DFT results

With PBEsol, we obtain for Ga substituting for Co (next to 7 Si) in Ru3Co5Si8 [R3] (1 in 10) (remark: doubtful) a net spin magnetic moment per cell of 0.000 Bohr magnetons.
With PBEsol, we obtain for neutral interstitial hydrogen (H_i) in KHBr2 [P63/mmc, hexagonal] (32-atom cell) (remark: doubtful: two programs disagree under PBEsol) a net spin magnetic moment per cell of 1 Bohr magnetons and a max. atomic spin moment ms of 0.407 Bohr magnetons.
With PBEsol, we obtain for a hafnium-on-vanadium substitution (Hf_V) in scandium vanadate (ScVO4) [Cmcm, orthorhombic] (1 in 6) a net spin magnetic moment per cell of 1 Bohr magnetons and a max. atomic spin moment ms of 0.241 Bohr magnetons.
With HSE06, we obtain for Co substituting for Fe in BaFeO3 [Pm-3m] (25% Co) a net spin magnetic moment per cell of 11 Bohr magnetons and a max. atomic spin moment ms of 3.498 Bohr magnetons.